When adsorbed SiHI2 on Me-amd-precovered (1.9 nm⁻²) Ni/Si-terminated NiSi(111) (1.54 nm² cell, Me-amd: N,N'-dimethylacetamidinate) is calculated with optB88-vdW//rev-vdW-DF2 (remark: the same calculation in rev-vdW-DF2 missed its lab check on clean surfaces; the layer rearranges into a higher form than its reference, and a lower one may exist; the search may have missed a lower arrangement of the layer), the formation energy E_f with respect to gaseous HI, SiH4 and H2 is -2.82 eV. When germanium (Ge) (P63/mmc, no. 194) (hexagonal-diamond structure, in tension along [0001], other stresses relaxed) is calculated with r2SCAN, the volume change at 1% tensile strain is 0.8 %, the volume change at 2.5% tensile strain is 2.0 %, the volume change at 5% tensile strain is 4.1 %, the volume change at 7.5% tensile strain is 6.2 %, the volume change at 10% tensile strain is 8.5 % and the volume change at 12.5% tensile strain is 10.6 %. When a Ga vacancy near the interface of SiO2 on the polar faces of Al0.25Ga0.75N (3.2 Å into the Al0.25Ga0.75N from interface 1, the metal face, (0001), of Al0.25Ga0.75N against SiO2, at a site bonded to 4 N) is calculated with HISS (remark: one site in one model; shallow levels aren't counted; a broken-symmetry spin state), the energetically favoured charge state with E_F at the top of the Al0.25Ga0.75N valence band is 1 e and the stable charge state for the Fermi level at the Al0.25Ga0.75N conduction band minimum is -3 e. When the Ge–N complex (Ge_La–N_O) in hexagonal lanthanum oxide (charge +1, spin 1/2, on the O site with 4 La at a mean 2.39 Å, about C1 symmetry, nucleus: La with 6 O at 2.35 to 2.75 Å and 1 N at 2.61 Å, 2.61 Å from the atom with the most spin) is calculated with DD-PBE0 on HSE06 geometries (remark: this charge is never the stable one; the isotropic part lacks core polarization), the ¹³⁹La Fermi contact hyperfine coupling is 2.25 MHz and the anisotropic ¹³⁹La hyperfine coupling constant b (A∥ = a + 2b) is 7.66 MHz. We ran harmonic transition-state theory on r2SCAN+rVV10//rev-vdW-DF2 on Ru(acac)2(CO)2(ads) → Ru(CH3C(O)CHC(CH2)O)(acac)(CO)2(ads) + H(ads) on Si-precovered Ru(0001) (12.6 Si/nm²) (1.59 nm² cell, acac: acetylacetonate) (remark: the same calculation in rev-vdW-DF2 missed its lab check on clean surfaces' barriers; the surface itself rearranges; an adsorbed state may be short-lived; the layer has a lower arrangement that the search missed; the search may have missed a lower arrangement of the layer; DFT didn't follow the whole path; may be too fast, as any rise to the separated fragments isn't counted) and found that its log10 of the forward rate constant in s⁻¹ at 200 °C is 6.4, its log10 of the forward rate constant in s⁻¹ at 300 °C is 7.2 and its log10 of the forward rate constant in s⁻¹ at 400 °C is 7.7. We ran r2SCAN on Mg-segregated Ru(0001)/TaN(0001) coincidence interface, with TaN in the WC prototype and Ta-terminated (one solute atom per 1.01 nm², matched at 16:13 surface cells, rotated by 13.9°, TaN strained by 2.2% and 2.2%) (remark: not checked against measurements; an idealized interface, with no sites tried inside the TaN) and found that its minimum segregation energy over all sites, relative to a substitutional site in bulk Ru (negative if bound) is -0.37 eV. When Ti on Hf's site next to interstitial F in monoclinic HfO2 (P21/c) (charge -2, spin 1/2, about C1 symmetry, nucleus: Hf with 7 O at 2.01 to 2.32 Å, 3.72 Å from the atom with the most spin) is calculated with PBEsol on HSE06 geometries (remark: hardly checked against measurements for such a metal; the isotropic part lacks core polarization), the isotropic hyperfine coupling constant of ¹⁷⁷Hf is 14.6 MHz and the axial part (A∥ − A_iso)/2 of the ¹⁷⁷Hf hyperfine tensor is 0.71 MHz. When Pt at the Mg position (Pt_Mg) in magnesium oxide (MgO) (Fm-3m, no. 225) (charge -1, spin 1/2, about D4h symmetry, nucleus: Mg with 6 O at 2.09 to 2.13 Å, 2.95 Å from the atom with the most spin, mean of 4 alike) is calculated with HSE06 (remark: the isotropic part lacks core polarization), the smallest-magnitude principal value of the ²⁵Mg hyperfine tensor is 0.36 MHz, the ²⁵Mg principal hyperfine coupling constant of intermediate magnitude is 0.71 MHz and the ²⁵Mg HFC principal component A_ii (largest in magnitude) is 0.81 MHz.